First-principles data

According to r2SCAN+U, LiO8Ti4V (C2/m) has a bulk modulus of 106 GPa. According to r²SCAN, the (110) surface of SrLaNiRuO6 (Pc) (remark: may be polar) has a surface energy of 1.5 J/m2. According to HSE06, as a correction to r2SCAN+rVV10, a BCu2InSe4(101) slab (I-4) has an ionisation energy by HSE06 at the most stable face of 5.71 eV and an electron affinity by HSE06 of 3.78 eV. According to r²SCAN, CuAlTe2 (I-42d) has a density of 5.24 g/cm³, an energy above competing phases of -35 meV/atom and a cohesive energy of 3.43 eV/atom. As measured, it has a density of 5.5 g/cm³ (chalcopyrite).